Simulation summary

1. a-InGaZnO4 (cooling rate 3 K/ps), Zn atom (bonded to 4 O; to 5 O without the defect; 2.51 Å from the defect) at an O vacancy (charge +2; the missing O was bonded to 2 In, 1 Ga and 1 Zn; nearest metals In at 2.4 Å, In at 2.5 Å, Zn at 2.5 Å, Ga at 2.9 Å and Ga at 3.4 Å): r2SCAN meta-GGA (remark: not checked against measurements; a learned potential made the glass; without the cell's charged background, about 0.2 eV higher per unit of positive charge; with the core hole its sign may differ) Zn 1s XPS binding energy shift (initial-state approximation) referenced to the mean of all Zn sites in the defect-free film -0.45 eV, defect-induced initial-state shift in the Zn 1s binding energy of the same atom -0.43 eV